Calculated properties

cubic PrH2(111)/rhombohedral Al2O3(0001) stack by r2SCAN+rVV10 → shortest distance across the interface 1.67 Å, dipole-induced potential shift at the interface 0.66 eV
In0.75Al0.25P0.5Sb0.5/AlPSb (Sb fraction 0.8125) heterostructure grown on InAs(001) by HSE06+SOC → CBO (AlP0.1875Sb0.8125 − In0.75Al0.25P0.5Sb0.5) 0.342 eV, VBO (In0.75Al0.25P0.5Sb0.5 − AlP0.1875Sb0.8125) 0.026 eV, calculated E_g(In0.75Al0.25P0.5Sb0.5) 0.972 eV, calculated E_g(AlP0.1875Sb0.8125) 1.340 eV
film of tetragonal InGaP2(001) [zincblende (100)] on orthorhombic BaNb2O6(021) by r2SCAN+rVV10 with HSE06 band edges → VBO (InGaP2 − BaNb2O6) 3.86 eV, CBO (InGaP2 − BaNb2O6) 1.30 eV
a-Ta2O5/GaN by r2SCAN with hybrid band edges (remark: a learned potential made the glass) → hole tunneling barrier 1.17 eV